First-principles data

| Crystal | Case | Functional | Remark | Fermi contact term a_iso for ⁶⁷Zn [MHz] | Principal ⁶⁷Zn hyperfine coupling constant of smallest magnitude [MHz] | Intermediate-magnitude ⁶⁷Zn A-tensor principal component [MHz] | Zinc-67 principal hyperfine parameter A of largest magnitude [MHz] |
|---|---|---|---|---|---|---|---|
| a-InGaZnO4 (cooling rate 270 K/ps) | Zn atom (neighbours O at 1.87, 1.90, 1.96 and 2.12 Å; H at 1.79 Å; nearest metal In at 3.06 Å; 1.79 Å from the defect) at interstitial H (charge 0; as H on metal; nearest metals Zn at 1.8 Å, In at 2.1 Å, In at 2.7 Å, Ga at 3.2 Å and In at 3.5 Å) | LAK on r2SCAN geometries | a learned potential made the glass; the structure isn't a minimum in HSE06; the isotropic part lacks core polarization; this form is never the stable one in HSE06 | -59.0 | -42.8 | -53.6 | -80.6 |